Computed values

crystal & functional & remark & breaking Al-C bond distance at the TS [Å] & forming C-Ta bond distance at the TS [Å] & modulus of the imaginary harmonic frequency of the transition structure on a rigid slab [1/cm] & net Bader charge of the adsorbate at the transition state [e] & zero-point energy contribution to the forward activation barrier [eV] \\
\hline
elementary step Al(CH$_3$CH(CH$_2$)CH$_3$)3F* + TaF$_4$* → Al(CH$_3$CH(CH$_2$)CH$_3$)2F* + Ta(CH$_3$CH(CH$_2$)CH$_3$)F$_4$* on the Al termination of Al$_3$Ta(110) & rev-vdW-DF2 & the barrier may be too low, as DFT didn't follow the whole path & 2.34 & 2.50 & 402 & -2.33 & 0.03 \\